DFT results

AlN, P substitutional on Al, charge +1, spin 1/2, about Cs symmetry, nucleus: Al with 4 N at 1.87 to 1.93 Å, 3.18 Å from the atom with the most spin by r2SCAN on HSE06 geometries (remark: this charge is never the stable one) => quadrupole coupling constant CQ(²⁷Al) 4.15 MHz, ∫(ρ↑ − ρ↓) dV over the atom's Voronoi cell 0.027 electrons
sapphire (Al2O3), Ge substitutional on Al, charge -2, spin 1/2, about C3 symmetry, nucleus: Al with 6 O at 1.78 to 2.00 Å, 4.04 Å from the atom with the most spin, mean of 3 alike by DD-PBE0 on HSE06 geometries (remark: this charge is never the stable one) => quadrupole coupling constant CQ(²⁷Al) -6.53 MHz, ∫(ρ↑ − ρ↓) dV over the atom's Voronoi cell 0.001 electrons